Simulation summary

Calculations on MgTl3 [P6_3/mmc, #194] with GGA-PBE yield a volume of 28.4 Å³/atom.
Calculations on ScY [P-6m2, #187] with GGA-PBEsol yield a density of states within about 0.2 eV of the Fermi level of 1.902 states/eV per atom and a mean Fermi velocity of 2.609 10⁵ m/s.